According to r2SCAN, the (100) surface of byströmite (magnesium antimonate) (remark: with the H2O split) has an E_ads(H2O) on a metal or metalloid ion of -1.80 eV and an E_ads(H2O) − E_ads(NH3) on a metal or metalloid ion of -0.06 eV.
According to r²SCAN+U, the (010) surface of Sr5Cr3O12F (P63) has an E_ads(H2O) on a metal or metalloid ion of -0.79 eV, an E_ads(NH3) on a metal or metalloid ion of -0.69 eV and an E_ads(H2O) − E_ads(NH3) on a metal or metalloid ion of -0.10 eV.